{"compound": "diamond cubic Si", "space_group": "Fd-3m", "system": "Zn on Si's site next to interstitial H, charge 0, spin 1/2, about C1 symmetry, nucleus: Si with 4 Si at 2.36 to 2.37 Å, 7.77 Å from the atom with the most spin", "method": "HSE06", "remark": "probably depends on the cell's size; the isotropic part lacks core polarization", "smallest-magnitude principal value of the ²⁹Si hyperfine tensor [MHz]": -3.98, "²⁹Si hyperfine parameter A2 (principal values ordered by magnitude) [MHz]": -4.48, "²⁹Si A-tensor eigenvalue of greatest magnitude [MHz]": -15.9}